First-principles data

| Crystal | System | Method | Remark | O 1s binding energy shift in the initial-state approximation, relative to the O mean in the pristine film [eV] | Initial-state O 1s core-level binding energy shift relative to the same atom in the defect-free structure [eV] |
|---|---|---|---|---|---|
| reduced-density amorphous InGaZnO4 (ρ = 5.53 g cm⁻³) | O atom (bonded to 1 In and 2 Ga; 3.63 Å from the defect) at an O vacancy holding two H (charge +2; as one H on metal and a hydroxyl; the missing O was bonded to 2 In and 2 Zn; nearest metals In at 1.9 Å, In at 2.1 Å, Zn at 2.4 Å, Zn at 3.1 Å and Ga at 3.6 Å) | r²SCAN | not checked against measurements; a learned potential made the glass; without the cell's charged background, about 0.2 eV higher per unit of positive charge; with the core hole its sign may differ | -0.29 | 0.05 |